{"compound": "Al4P2AsSb", "space_group": "P-42m", "system": "ε_[110] = -1.2%, uniaxial", "method": "GGA-PBE", "volume [Å3/atom]": 23.5}
{"compound": "PbRu2SnO6", "space_group": "P4/mmm", "method": "BLYP", "remark": "doubtful", "electronic DOS g(EF) [states/eV per atom]": 0.445, "highest spin moment of any atom [μ_B]": 1.172}